ωB97M-V/SMD//B3LYP-D4 gives the intermediate in the aqueous cleavage of the Si-O bond of Si((CH2)3NH2)(OH)2-OSiH3 (a cluster model of a low-k film or a silane's monolayer) by water (helped by H3PO4) (3 further explicit waters, etchant at 1 mol/L, associative path; at this point: adduct) a Wiberg bond index (WBI) for the Si-O bond to the departing group of 0.55, a partial charge on the central Si from IAO population analysis of 1.78 e and an IAO charge on the leaving O of -1.04 e.
ωB97M-V/SMD//B3LYP-D4 predicts that the first intermediate in the aqueous cleavage of the Si-O bond of Si(OH)3-OAl(OH)2(H2O) (a cluster model of a silicate of Al) by water (helped by H3PO4) (3 further explicit waters, etchant at 1 mol/L, associative path; at this point: adduct) has a Wiberg bond index (WBI) for the Si-O bond to the departing group of 0.55 and an IAO charge on the leaving O of -0.86 e.
ωB97M-V/SMD//B3LYP-D4 predicts that the third transition state in the aqueous cleavage of the Si-O bond of SiF3-OAl(OH)3⁻ (a cluster model of a silicate of Al) by H3PO4 (3 further explicit waters, etchant at 1 mol/L, associative path; at this point: Si-O forms) has a Wiberg bond index (WBI) for the Si-O bond to the departing group of 0.56, a partial charge on the central Si from IAO population analysis of 2.03 e, an IAO charge on the leaving O of -0.86 e and a Wiberg index for the partially formed Si-O bond of 0.04.
ωB97M-V/SMD//B3LYP-D4 predicts that the second intermediate in the aqueous cleavage of the Si-O bond of SiF3-OZr(OH)3 (a cluster model of a silicate of Zr) by acid hydrolysis with H3O⁺ (3 further explicit waters, etchant at 1 mol/L, associative path; at this point: adduct) has a Wiberg bond index (WBI) for the Si-O bond to the departing group of 0.51, a partial charge on the central Si from IAO population analysis of 2.03 e and an IAO charge on the leaving O of -0.84 e.
ωB97M-V/SMD//B3LYP-D4 gives the third transition state in the aqueous cleavage of the Si-O bond of Si(NH2)3-OSiH3 (a cluster model of silicon oxynitride) by H2F3⁻ (3 further explicit waters, etchant at 1 mol/L, associative path; at this point: Si-O forms and H transfer) a Wiberg bond index (WBI) for the Si-O bond to the departing group of 0.63, a partial charge on the central Si from IAO population analysis of 1.81 e, an IAO charge on the leaving O of -1.02 e and a Wiberg index for the partially formed Si-O bond of 0.12.
ωB97M-V/SMD//B3LYP-D4 predicts that the first transition state in the aqueous cleavage of the Si-O bond of Si(OH)3-OH by H2PO4⁻ (3 further explicit waters, etchant at 1 mol/L, associative path; at this point: Si-O forms) has a Wiberg bond index (WBI) for the Si-O bond to the departing group of 0.72, a partial charge on the central Si from IAO population analysis of 1.89 e, an IAO charge on the leaving O of -0.93 e and a Wiberg index for the partially formed Si-O bond of 0.27.
ωB97M-V/SMD//B3LYP-D4 gives the first transition state in water of acid Si-O bond hydrolysis in Si(OSiH3)2(OH)-OH, cluster model of SiO2, with H3O⁺ (3 further explicit waters, etchant at 1 mol/L, associative path; at this point: Si-O forms) a Wiberg bond index (WBI) for the Si-O bond to the departing group of 0.52, a partial charge on the central Si from IAO population analysis of 1.93 e, an IAO charge on the leaving O of -0.72 e and a Wiberg index for the partially formed Si-O bond of 0.20.
ωB97M-V/SMD//B3LYP-D4 predicts that the intermediate in the aqueous cleavage of the Si-O bond of Si(CH3)(OH)2-OH (a cluster model of a low-k organosilicate) by OH⁻ (3 further explicit waters, etchant at 1 mol/L, associative path; at this point: adduct) has a Wiberg bond index (WBI) for the Si-O bond to the departing group of 0.65, a partial charge on the central Si from IAO population analysis of 1.77 e and an IAO charge on the leaving O of -0.89 e.
ωB97M-V/SMD//B3LYP-D4 gives the second transition state in the aqueous cleavage of the Si-O bond of Si(OH)3-OB(OH)2 (a cluster model of borosilicate glass) by water (helped by NH3) (3 further explicit waters, etchant at 1 mol/L, associative path; at this point: Si-O breaks) a Wiberg bond index (WBI) for the Si-O bond to the departing group of 0.23, a partial charge on the central Si from IAO population analysis of 1.89 e and an IAO charge on the leaving O of -0.87 e.